Computed values

[TM] NiPt3RhW [Cmcm] (remark: doubtful: it includes the strain energy of another functional's geometry): energy of formation = -0.14 eV/atom
[DFT (PBEsol)] ZnPt9Hf2 [P4/mmm], Ti substituting for Hf (Ti_{Hf}), 1 in every 8 substituted: substitution energy = 0.79 eV